the ordered AlP<sub>0.4</sub>As<sub>0.6</sub> (100) surface in C2, No. 5 (thickness t = 13.3 Å) was studied in r2SCAN+D4, where its γ<sub>surf</sub> equals 1.80 J m⁻². the Y<sub>3</sub>Sc<sub>2</sub>AlN<sub>6</sub> (010) surface in C2/m, No. 12 (thickness t = 14.7 Å) was studied in DFT (LDA) (remark: doubtful: it includes the strain energy of another functional's geometry), where its γ<sub>surf</sub> equals 2.57 J m⁻². Within DFT-r2SCAN, the (11-20) surface of HgZn2Se2Te in P3m1 (4.2 Å film) is found to have a γ<sub>surf</sub> of 0.21 J m⁻². the CaTiN<sub>2</sub> (100) surface in Pmmn, No. 59 (thickness t = 3.6 Å) was studied in optB88-vdW (remark: doubtful: it includes the strain energy of another functional's geometry), where its γ<sub>surf</sub> equals 1.30 J m⁻². The (0001) surface of ZrTi2Ni9 in R-3m (6.2 Å film) was studied in PET-OMAD-S (machine-learned potential), where its γ<sub>surf</sub> equals 2.37 J m⁻². The (110) surface of MgZr3Pt2PdAl2 in Amm2 (5.2 Å film) was studied in optPBE-vdW (remark: doubtful: it includes the strain energy of another functional's geometry), where its γ<sub>surf</sub> equals 1.79 J m⁻². Within DFT-HSE06, the Pt<sub>5</sub>NiGeSi<sub>2</sub> (010) surface in Amm2, No. 38 (thickness t = 17.3 Å) (remark: doubtful: it includes the strain energy of another functional's geometry) is found to have a γ<sub>surf</sub> of 1.69 J m⁻². Within MEAM (force field), the Mn<sub>4</sub>Co<sub>3</sub>Ni (110) surface in P4/mmm, No. 123 (thickness t = 10.0 Å) is found to have a γ<sub>surf</sub> of 1.59 J m⁻². Within DFT-HSE06, the SrRh<sub>2</sub>SiGe (110) surface in P4/nmm, No. 129 (thickness t = 6.3 Å) (remark: doubtful: it includes the strain energy of another functional's geometry) is found to have a γ<sub>surf</sub> of 1.15 J m⁻². the Mg<sub>2</sub>ZnN<sub>2</sub> (100) surface in C2/m, No. 12 (thickness t = 4.6 Å) was studied in DFT-PBEsol, where its γ<sub>surf</sub> equals 1.60 J m⁻². Within DFT-PBEsol, the TiSi (010) surface in Cmcm, No. 63 (thickness t = 9.3 Å) is found to have a γ<sub>surf</sub> of 2.15 J m⁻². the LiMgCl<sub>2</sub>Br (010) surface in P2<sub>1</sub>/m, No. 11 (thickness t = 7.5 Å) was studied in DFT-PBEsol, where its γ<sub>surf</sub> equals 0.27 J m⁻².